Computed values

compound & symmetry & case & method & calculated width of the largest electronic gap close to EF [eV] & calculated occupied-unoccupied gap [eV] \\
\hline
Mo3S5Se & P3m1 & neutral Se-on-S antisite (site 1 of 5), 36-atom cell & rVV10 & 0.636 & 0.636 \\
Cd2Hg2SSe3 & Pm, monoclinic & V_{Hg}^0 center (next to 4 Se), 32-atom cell & HSE06 & 0.913 & 0.000 \\